crystal	case	theory	energy relative to the unstrained structure [meV/atom]	shear stress σ_s [GPa]
sphalerite ZnTe	+3% shear strain between [001] and [110]	PET-OMat-S+D3(BJ) (machine-learned potential)	2.183	0.850